First-principles data

HSE06-D3(BJ)//r2SCAN+rVV10 with a CCSD(T) cluster correction gives the etch step (*NH)Si(CH3)3 + H2O(g) → *NH2 + Si(CH3)3(OH)(g) (H2O breaking the last Si-N back bond) on α-cristobalite SiO2(101) at a single-silanol coverage of 4.9 groups/nm² (1.63 nm² slab model) (remark: not checked against measurements) a reactant adsorption energy (negative if bound) of -0.64 eV, a reaction energy from separated reactants to separated products of 0.15 eV and an E(adsorbed products) − E(separated reactants) of -0.52 eV.